Crystal  Space group  System  Theory  net unpaired spin on all boron atoms combined [electrons]  net unpaired spin on all iron atoms combined [electrons]  net unpaired spin on all nitrogen atoms combined [electrons]
BN  F-43m  Fe-for-B substitution, charge -1, spin 2, about D2d symmetry  HSE06  0.16  3.35  0.49